Calculated properties

- Hf4Zr2TiIrSi8 (Pm): r2SCAN average DOS within approximately ±0.4 eV of the Fermi level 0.380 states/eV per atom, ΔE_mix vs. Pm Hf4Ti3IrSi8 and Pm Hf4Zr3IrSi8 8.467 meV per atom
- TlGeF3 (P21/m): rev-vdW-DF2 mean spacing of neighbouring layers 6.968 Å
- (0 1 0)-oriented Sc2AlN3 surface (Immm), thickness t = 8.9 Å: LDA (remark: doubtful: it includes the strain energy of another functional's geometry) γ_surf 1.40 J m⁻²
- (1 1 0)-oriented CdPdO2 surface (Pmna), thickness t = 7.0 Å: PBE γ_surf 0.86 J m⁻²
- MgO (magnesium oxide), (1 1 0) face, thickness t = 6.0 Å: r2SCAN ionization potential 4.91 eV [experiment: MgO (Fm-3m): ionisation energy = 9.1 eV (UPS)]
- ordered Hg0.8Zn0.2Te (Imm2): PET-OMat-S+D3(BJ) (machine-learned potential) (remark: without LO-TO splitting) highest phonon wavenumber at q = 0 (without LO–TO splitting) 174 cm⁻¹
- TaNb3C3 (R3m), neutral Ta vacancy, under +1.5% of biaxial strain in the (0001) plane (on the ordered crystal's own axes), 28-atom cell, from the pure elements: PET-OMat-S (machine-learned potential) formation energy 3.68 eV
- ordered SnS1.5Se0.5 (C2/m), freestanding sheet, number of layers: 2: r2SCAN EA 5.12 eV